Calculated properties

Within r²SCAN+rVV10, the reaction RuCp2 → C10H9Ru* + H* (by C-H scission; RuCp2 = bis(cyclopentadienyl)ruthenium) on pristine Ir(111) (1.02 nm² cell) is found to have a Bader charge of the reacting C atom at the transition state of -0.21 e and a Bader charge of the reacting H atom at the transition state of 0.02 e.
Within r²SCAN+rVV10, tricarbonyl(trimethylenemethane)ruthenium adsorbed on aminated m-HfO2(001) (3.8 μ-NH2 and 3.8 μ-OH per nm²) (1.06 nm² cell) (remark: a lower, reacted state exists; the slab has a lower form) is found to have a shortest distance from the molecule's O to the surface's Hf of 2.98 Å and a net Bader charge of the adsorbed molecule of -0.02 e.
The reaction HfCl4 → HfCl3* + Cl* at a full inhibitor layer of 1-hexene (bound by BuCHCH2 → C6H11* + ½ H2; 2.7 per nm²), less one molecule per cell, on pristine Cu(111) (1.48 nm² cell) was studied in optB88-vdW//r²SCAN+rVV10 (remark: not checked against measurements; the inhibitors move aside, over an unknown barrier), where its transition-state energy (relative to the separated reactants) equals -1.12 eV, its activation barrier (from the adsorbed state) equals 0.21 eV, its shift of the transition-state energy by the inhibitor (inhibited less uninhibited surface, each at its best site) equals -0.42 eV and its reaction energy (from the separated reactants to the adsorbed products) equals -1.10 eV.
The reaction Ru(EtCp)2 → C14H17Ru* + H* (by C-H scission, with the H going to the surface's O; Ru(EtCp)2 = bis(ethylcyclopentadienyl)ruthenium) at a full inhibitor layer of butanethiol (bound by BuSH → C4H9S* + ½ H2; 5.7 per nm²), less one molecule per cell, on (2×2)-O/Ru(0001) with 1/4 ML of O at hcp sites (1.76 nm² cell) was studied in rev-vdW-DF2//r²SCAN+rVV10 (remark: not checked against measurements; from a constrained structure, not a true saddle; the inhibitors move aside, over an unknown barrier; the reference layer relaxed to a lower form), where its transition-state energy (relative to the separated reactants) equals 3.26 eV, its activation barrier (from the adsorbed state) equals 3.82 eV and its shift of the transition-state energy by the inhibitor (inhibited less uninhibited surface, each at its best site) equals 3.83 eV.
The reaction [C4H10N]* + Mo(CO)6 → [C4H10N]Mo(CO)5* + CO at a full inhibitor layer of butylamine (bound by BuNH2 → C4H10N* + ½ H2; 5.6 per nm²) on clean TiN(100) surface (1.78 nm² cell, gas at 10 Pa) was studied in transition-state theory on rev-vdW-DF2//r²SCAN+rVV10 (remark: not checked against measurements; from a constrained structure, not a true saddle; with estimated vibrations), where its log10 of the reaction probability per collision (250 °C) equals -43.5.
The reaction MoO2Cl2 → MoOCl2* + O* at a full inhibitor layer of butanethiol (bound by BuSH → C4H9S* + ½ H2; 5.9 per nm²), less one molecule per cell, on pristine Mo(110) (1.54 nm² cell) was studied in optB88-vdW//r²SCAN+rVV10 (remark: not checked against measurements), where its reaction energy (from the separated reactants to the adsorbed products) equals -3.71 eV.
Within r²SCAN+rVV10, the reaction Ta(NtBu)(NMe2)3 → C10H26N4Ta* + H* (by C-H scission; Ta(NtBu)(NMe2)3 = (tert-butylimido)tris(dimethylamido)tantalum) at a full inhibitor layer of aniline (bound by aniline → C6H6N* + ½ H2; 2.7 per nm²), less one molecule per cell, on bare W(110) (1.48 nm² cell) is found to have a Bader charge of the reacting W atom at the transition state of 0.22 e, a Bader charge of the reacting C atom at the transition state of 0.17 e and a Bader charge of the reacting H atom at the transition state of -0.18 e.
The reaction O-H* + Cu(hfac)2 → O-Cu(hfac)* + Hhfac (Cu(hfac)2 = bis(hexafluoroacetylacetonato)copper) at a full inhibitor layer of (dimethylamino)trimethylsilane (bound by SiMe3(NMe2) + H* → SiC3H9* + C2H7N; 2.8 per nm²) on a-SiO2 (4.1 OH/nm²) (1.45 nm² cell, gas at 10 Pa) was studied in transition-state theory on HSE06-D3(BJ)//r²SCAN+rVV10 (remark: not checked against measurements; crowded by its periodic images; one patch of a glass that a learned potential made; the slab has a lower form; with estimated vibrations), where its Arrhenius activation energy of the reaction from the adsorbed state (250 °C) equals 2.26 eV and its log10 of the rate constant of the reaction from the adsorbed state in s⁻¹ (250 °C) equals -10.0.